{"formula": "alpha-Al2O3", "sg": "R-3c", "case": "vacancy of O next to interstitial H, charge 0, spin 1/2, about C1 symmetry, nucleus: H with 2 Al at 1.65 to 1.81 Å, part of the defect, 2.26 Å from the atom with the most spin", "xc": "HSE06 hybrid DFT", "remark": "this charge is never the stable one", "¹H principal hyperfine coupling constant (smallest in magnitude) [MHz]": 28.2, "median-magnitude eigenvalue of A(¹H) [MHz]": 30.5, "¹H principal hyperfine coupling constant (largest in magnitude) [MHz]": 91.1}
{"formula": "beta-Ga2O3", "sg": "C2/m, monoclinic", "case": "C_O-H_i associate, charge 0, spin 1/2, on the O site with 3 Ga at a mean 1.91 Å, about Cs symmetry, nucleus: H with 1 C at 1.08 Å, part of the defect, 1.08 Å from the atom with the most spin", "xc": "HSE06 hybrid DFT", "remark": "this charge is never the stable one", "¹H principal hyperfine coupling constant (smallest in magnitude) [MHz]": -12.0, "median-magnitude eigenvalue of A(¹H) [MHz]": -40.3, "¹H principal hyperfine coupling constant (largest in magnitude) [MHz]": -72.4}
{"formula": "monoclinic HfO2", "case": "H_i-O_i associate, charge 0, spin 1/2, about C1 symmetry, nucleus: H with 1 O at 0.97 Å and 1 Hf at 2.52 Å, part of the defect, 2.28 Å from the atom with the most spin", "xc": "HSE06 hybrid DFT", "remark": "this charge is never the stable one", "¹H principal hyperfine coupling constant (smallest in magnitude) [MHz]": 9.49, "median-magnitude eigenvalue of A(¹H) [MHz]": -22.5, "¹H principal hyperfine coupling constant (largest in magnitude) [MHz]": -42.2}
{"formula": "zinc-blende GeSi", "case": "H_i-O_i associate, an ordered alloy, charge 0, spin 1/2, about Cs symmetry, nucleus: H with 1 Si at 1.52 Å, part of the defect, 4.59 Å from the atom with the most spin", "xc": "HSE06 hybrid DFT", "remark": "this charge is never the stable one", "¹H principal hyperfine coupling constant (smallest in magnitude) [MHz]": -0.31, "median-magnitude eigenvalue of A(¹H) [MHz]": 0.79, "¹H principal hyperfine coupling constant (largest in magnitude) [MHz]": 2.11}
{"formula": "hexagonal GaN", "case": "V_Ga-H_i associate, charge 0, spin 1, about Cs symmetry, nucleus: H with 1 N at 1.03 Å, part of the defect, 2.73 Å from the atom with the most spin", "xc": "HSE06 hybrid DFT", "¹H principal hyperfine coupling constant (smallest in magnitude) [MHz]": 0.91, "median-magnitude eigenvalue of A(¹H) [MHz]": -2.68, "¹H principal hyperfine coupling constant (largest in magnitude) [MHz]": 3.46}
{"formula": "Si2N2O", "sg": "Cmc21", "case": "B on Si's site next to interstitial H, charge -1, spin 1/2, about C1 symmetry, nucleus: H with 2 O at 2.29 to 2.49 Å and 2 N at 2.59 to 2.63 Å, part of the defect and with the most spin", "xc": "HSE06 hybrid DFT", "remark": "this charge is never the stable one", "¹H principal hyperfine coupling constant (smallest in magnitude) [MHz]": 1410, "median-magnitude eigenvalue of A(¹H) [MHz]": 1414, "¹H principal hyperfine coupling constant (largest in magnitude) [MHz]": 1416}
{"formula": "beta-N4Si3", "case": "C_Si-H_i associate, charge 0, spin 1/2, about Cs symmetry, nucleus: H with 1 N at 1.00 Å, part of the defect, 1.88 Å from the atom with the most spin", "xc": "HSE06 hybrid DFT", "remark": "this charge is never the stable one", "¹H principal hyperfine coupling constant (smallest in magnitude) [MHz]": -7.65, "median-magnitude eigenvalue of A(¹H) [MHz]": -7.91, "¹H principal hyperfine coupling constant (largest in magnitude) [MHz]": 17.1}
{"formula": "hexagonal BN", "case": "H_i-H_i associate, at the measured lattice, charge +1, spin 1/2, about Cs symmetry, nucleus: H with 1 B at 1.34 Å, part of the defect and with the most spin", "xc": "HSE06 hybrid DFT", "remark": "this charge is never the stable one", "¹H principal hyperfine coupling constant (smallest in magnitude) [MHz]": 726, "median-magnitude eigenvalue of A(¹H) [MHz]": 729, "¹H principal hyperfine coupling constant (largest in magnitude) [MHz]": 762}
{"formula": "α-quartz O2Si", "case": "F_O-H_i associate, charge -1, spin 1/2, about C1 symmetry, nucleus: H with 2 Si at 1.63 to 1.82 Å, part of the defect, 1.82 Å from the atom with the most spin", "xc": "HSE06 hybrid DFT", "remark": "this charge is never the stable one", "¹H principal hyperfine coupling constant (smallest in magnitude) [MHz]": 395, "median-magnitude eigenvalue of A(¹H) [MHz]": 401, "¹H principal hyperfine coupling constant (largest in magnitude) [MHz]": 407}
{"formula": "cubic Y2O3", "sg": "Ia-3", "case": "interstitial H, charge 0, spin 1/2, about C3 symmetry, nucleus: H with 6 O at 2.43 to 2.51 Å and 4 Y at 2.44 to 2.48 Å, part of the defect and with the most spin", "xc": "HSE06 hybrid DFT", "remark": "this charge is never the stable one", "¹H principal hyperfine coupling constant (smallest in magnitude) [MHz]": 1135, "median-magnitude eigenvalue of A(¹H) [MHz]": 1135, "¹H principal hyperfine coupling constant (largest in magnitude) [MHz]": 1137}